Computed values

Compound & Space group & System & Theory & Result \\
\hline
fergusonite YNbO4 & C2/c & Lu substituting for Y, 1 in 4 & r2SCAN meta-GGA & lattice constant a 7.069 Å; lattice constant b 10.95 Å; lattice constant c 5.085 Å; mean distance from the doped site to its 8 nearest neighbours 2.331 Å; change in volume per atom -0.792 % \\
Zn3GeTe2F6 & C2 & Bi substituting for Te, 25% Bi & r2SCAN meta-GGA & lattice constant a 13.08 Å; lattice constant b 7.238 Å; lattice constant c 4.416 Å; mean distance from the doped site to its 4 nearest neighbours 2.702 Å; change in volume per atom 2.161 % \\
hexagonal intermetallic Cu$_{3}$Sn & P6$_{3}$/mmc, No. 194 & Hf substitutional on Cu, on 1 of 18 sublattice sites & r2SCAN meta-GGA & lattice constant a 5.587 Å; lattice constant c 4.329 Å; mean distance from the doped site to its 12 nearest neighbours 2.801 Å; change in volume per atom 4.059 % \\
α-SnO & P4/nmm & Si substituting for Sn, 1 in 16 & r²SCAN+rVV10 & lattice constant a 3.765 Å; lattice constant c 4.708 Å; mean distance from the doped site to its 4 nearest neighbours 1.882 Å; change in volume per atom -2.661 % \\